Calculated properties

crystal & space group & system & functional & remark & result \\
\hline
hexagonal TaN & P-62m & Mg diffusing interstitially & PBEsol on r2SCAN geometries & not checked against measurements; may not be converged with the cell's size & solution energy at the highest saddle (against bulk Mg) 10.32 eV \\
WSi2 & I4/mmm & Be migration by the interstitial mechanism & PBEsol on r2SCAN geometries & not checked against measurements; may not be converged with the cell's size & solution energy at the highest saddle (against bulk Be) 5.29 eV \\
TiB2 & P6/mmm & Cd migration by the interstitial mechanism & r2SCAN & not checked against measurements; may not be converged with the cell's size & solution energy at the highest saddle (against bulk Cd) 15.81 eV \\
hexagonal ZrB2 & P6/mmm & Au diffusing interstitially & RPBE on r2SCAN geometries & not checked against measurements; may not be converged with the cell's size; a lower path may be missing & solution energy at the highest saddle (against bulk Au) 13.36 eV \\